First-principles data

Calculations on a neutral Sn_{Sb} center in Sn2BiSbSe5 (No. 8) (supercell size: 36 atoms, reference: pure elements) with r²SCAN+D3(BJ) (remark: doubtful: it includes the strain energy of another functional's geometry) yield a ΔE_f of -0.51 eV.